DFT results

compound; space group; case; theory; remark; result
CoPd3; P4/mmm, #123; point defect Zn_Pd (next to 12 Pd), 1 of 24 replaced; r2SCAN; doubtful: the cells may be in different spin or electronic states, so their differences needn't come from the stated change; "density of states within about 0.4 eV of the Fermi energy 0.853 states/eV per atom; spin polarisation of the electronic states near the Fermi level -53.90 %; total magnetic moment per cell 23.9 μB; maximum local spin moment 2.321 μB"
PdCuAl2; P4/mmm, #123; neutral point defect Cu_Pd, 32-site supercell; AM05; -; density of states within about 0.4 eV of the Fermi energy 0.208 states/eV per atom
AgCu6; I4/mmm, #139; -; PBEsol; -; density of states within about 0.4 eV of the Fermi energy 0.290 states/eV per atom
ordered Zr0.5Ti0.5MoSi2; Pmm2, #25; -; M06-SX; -; density of states within about 0.4 eV of the Fermi energy 0.330 states/eV per atom
Ba3Nb2TiO9; P-3m1, #164; neutral point defect V_Ba (site 1 of 2), 30-site supercell; r2SCAN; -; density of states within about 0.4 eV of the Fermi energy 0.184 states/eV per atom
Nb11W; Immm, #71; neutral point defect V_Nb (site 3 of 5), 36-site supercell; GAM; -; density of states within about 0.4 eV of the Fermi energy 1.345 states/eV per atom
Nb2Zn3Ga; R-3m; Zr substituting for Nb, 1 in 8; HSEsol; -; density of states within about 0.4 eV of the Fermi energy 0.349 states/eV per atom
Ta2Nb2MoP5; P-6m2; Pb substituting for Ta, 1 in 6; r²SCAN+SOC; -; density of states within about 0.4 eV of the Fermi energy 0.336 states/eV per atom
CaCu6As2; P4/mmm, #123; neutral point defect V_As, 36-site supercell; HSEsol; -; density of states within about 0.4 eV of the Fermi energy 0.221 states/eV per atom
Mn3GeC; I4/mcm; O substituting for C, 1 in 8; HSE12s; doubtful: the result may owe much to the strain of another method's geometry; "density of states within about 0.4 eV of the Fermi energy 0.469 states/eV per atom; spin polarisation of the electronic states near the Fermi level -31.82 %; total magnetic moment per cell 81.01 μB; maximum local spin moment 3.669 μB"
Mg4La3; I4/mmm, #139; neutral point defect V_La (next to 8 La and 4 Mg), 35-site supercell; MGGAC; -; density of states within about 0.4 eV of the Fermi energy 0.909 states/eV per atom
NaCl-type InSe; -; vanadium-on-In substitution, 6.25% V substitution; PBEsol; -; "density of states within about 0.4 eV of the Fermi energy 0.409 states/eV per atom; spin polarisation of the electronic states near the Fermi level 0.28 %; total magnetic moment per cell 2.523 μB; maximum local spin moment 2.139 μB"
ScNiAl5; P4/mmm, #123; -; PBEsol; -; density of states within about 0.4 eV of the Fermi energy 0.322 states/eV per atom
Ba2Pt4InSn; P-3m1; -; MVS; -; density of states within about 0.4 eV of the Fermi energy 0.441 states/eV per atom
ScNi6Ge4; P-6m2, #187; point defect Sn_Ge (9-fold site), 1 of 12 replaced; r²SCAN+SOC; -; density of states within about 0.4 eV of the Fermi energy 0.496 states/eV per atom
TiCuAl5; R3m, #160; point defect Zn_Al (site 4 of 5), 1 of 20 replaced; LDA; -; density of states within about 0.4 eV of the Fermi energy 0.574 states/eV per atom